Ag-In-Sn compound AgIn₂Sn₂ (space group I4mm)
functional: DFT-PBEsol
density of states within about 0.2 eV of the Fermi level: 0.453 states/eV per atom

Fe-Co-Pt-Ni compound FeCo₂Pt₅Ni₂ (space group P4/mmm)
functional: DFT-PBEsol
density of states within about 0.2 eV of the Fermi level: 1.165 states/eV per atom
spin polarisation near the Fermi level: -52.59 %
shear modulus (Hill average): 115.3 GPa
Young's modulus (Hill average): 299.6 GPa
elastic constant C11: 452.4 GPa
elastic constant C12: 121.8 GPa

Ti₂RhSi₂ (titanium rhodium silicide) (space group C2/m), (100)-oriented surface, t_film = 8.6 Å
functional: DFT (LDA)
density of states within about 0.2 eV of the Fermi level: 0.774 states/eV per atom

Ni-In-Al compound Ni₃InAl₂, (110)-oriented slab, approximately 8 Å thick, indexed in the unit cell of the ordered structure
functional: DFT (LDA)
density of states within about 0.2 eV of the Fermi level: 0.486 states/eV per atom